Simulation summary

| Compound | Space group | Functional | Volume [Å³ per atom] |
|---|---|---|---|
| V<sub>5</sub>Mn<sub>3</sub> | P4/mmm | PET-OMat-S (machine-learned potential) | 12 |